DFT results

Task: estimate the HSE06 hybrid DFT result for Cs4HgGa2GeTe8 (space group Cc).
Answer: theoretical smallest direct gap 0.92 eV and theoretical band gap in the presence of spin-orbit coupling 0.80 eV

Task: estimate the r2SCAN+U result for MgVO2 (space group P4/mmm).
Answer: E_form -2.57 eV/atom

Task: estimate the r2SCAN+rVV10 result for Ca2HfN2 (space group R-3m).
Answer: E_form -1.42 eV/atom

Q: What does r2SCAN+U give for NaCu3O2 (space group R-3m)?
A: The modulus of elasticity in shear is 6 GPa and the Young's modulus (Y) is 17 GPa.

Q: What does r2SCAN+rVV10 give for the (221) surface of ThTc3C (space group Pm-3m) (remark: perhaps lowered by a distortion)?
A: The surface energy per unit area is 2.47 J m⁻².

Task: estimate the r2SCAN+D4 result for CuBS (space group R3m) (temperature: 300).
Answer: maximum directional lattice thermal conductivity at 300 K from the Boltzmann transport equation with r2SCAN 40.99 W m-1 K-1, average LTC at 300 K excluding isotope scattering, from r2SCAN Boltzmann transport calculations 38.17 W m-1 K-1, τ_4ph⁻¹/τ_tot⁻¹ for heat-carrying modes (r2SCAN-BTE, T = 300 K) 20.5 %, phonon MFP at 50% of cumulative κ_L at 300 K from the Boltzmann transport equation with r2SCAN 47.2 nm, lattice thermal conductivity along the a axis at 300 K from the Boltzmann transport equation with r2SCAN 40.99 W m-1 K-1 and b-axis κ_l at T = 300 K obtained by solving the BTE with the r²SCAN functional 40.99 W m-1 K-1

Task: estimate the r2SCAN+rVV10 result for CuGeAsTe (space group R3m).
Answer: V/N 24.2 Å³ per atom

Q: What does r2SCAN+U with the gap of HSE06, with independent particles give for tetragonal scheelite bismuth vanadium tetraoxide (space group I41/a)?
A: The film extinction coefficient at 248 nm is 1.05 and the Re(ñ) of the film at 248 nm is 2.93.